Computed values

With DFT-r2SCAN, we obtain for Zn2Ti2SnO7 in Cmcm a B0 of 66 GPa. Calculations on Cu₃MgScSe₄ in P4̄3m, #215 with DFT-r2SCAN yield a B0 of 63 GPa. With DFT-r2SCAN, we obtain for Zr₅ZnBi₃ in P6₃/mcm, #193 a B0 of 109 GPa. Calculations on Zr₂MnPt in P4/mmm, #123 with DFT-r2SCAN yield a B0 of 120 GPa. With DFT-r2SCAN, we obtain for Ag₃F₈ in P2₁/c, #14 a B0 of 28 GPa. Calculations on Y₃PtAgAuIn₃ in P6̄, #174 with DFT-r2SCAN yield a B0 of 92 GPa. Calculations on DyCr₆Ge₆ in Amm2, #38 with DFT-r2SCAN yield a B0 of 84 GPa. With DFT-r2SCAN, we obtain for BaCuAl₂ in R3m, #160 a B0 of 49 GPa. Calculations on BaTe4O9 in C2/c with DFT-r2SCAN yield a B0 of 34 GPa. With DFT-r2SCAN, we obtain for BaMgGa₂Al in I4̄m2, #119 a B0 of 50 GPa. Calculations on PbCdO₃ in Pnma, #62 with DFT-r2SCAN yield a B0 of 146 GPa. With r²SCAN+U, we obtain for LaMnGeO₅ in P1̄, #2 a B0 of 124 GPa. With r²SCAN+rVV10, we obtain for ordered Ba₀.₅Ca₀.₅As in P6̄2m, #189 a B0 of 44 GPa. With DFT-r2SCAN, we obtain for Ag3Zn5 in Cmmm a B0 of 104 GPa. With r²SCAN+U, we obtain for NaV₂O₄ in Pmmn, #59 a B0 of 86 GPa. With DFT-r2SCAN, we obtain for Mg₆PdO₈ in Fm3̄m, #225 a B0 of 147 GPa. With DFT-r2SCAN, we obtain for Ti2Co3Al in Cmmm a B0 of 172 GPa. Calculations on Sr2RhAuN in P4/mmm with DFT-r2SCAN yield a B0 of 74 GPa. With DFT-r2SCAN, we obtain for Ti4GaCN2 in P63/mmc a B0 of 208 GPa. With r²SCAN+rVV10, we obtain for Ba3As2P in P-62m a B0 of 39 GPa. With DFT-r2SCAN, we obtain for ZrNiAl in P6̄2c, #190 a B0 of 148 GPa. With DFT-r2SCAN, we obtain for Mg₃Rh in P6₃cm, #185 a B0 of 71 GPa. Calculations on DyCu₃Ga₂ in P6/mmm, #191 with DFT-r2SCAN yield a B0 of 114 GPa. Calculations on Ag₂CrF₈ in P1̄, #2 with DFT-r2SCAN yield a B0 of 65 GPa. With r²SCAN+rVV10, we obtain for silver tetrachloroaurate in C2/c, #15 a B0 of 20 GPa. Calculations on Y₂GaS in R3̄m, #166 with DFT-r2SCAN yield a B0 of 78 GPa. Calculations on Ti₂VRh in P4/mmm, #123 with DFT-r2SCAN yield a B0 of 158 GPa. Calculations on Na₂H₂P₂O₆·6H₂O in C2/c, #15 with r²SCAN+rVV10 yield a B0 of 34 GPa. With r²SCAN+rVV10, we obtain for C₃H₅N₅O₆ in P1̄, #2 a B0 of 21 GPa. Calculations on Ti₅MoN₆ in C2/m, #12 with DFT-r2SCAN yield a B0 of 307 GPa. With DFT-r2SCAN, we obtain for HfTaC in Pnma, #62 a B0 of 213 GPa. With r²SCAN+U, we obtain for CaAg₂CoF₆ in P2₁/c, #14 a B0 of 83 GPa.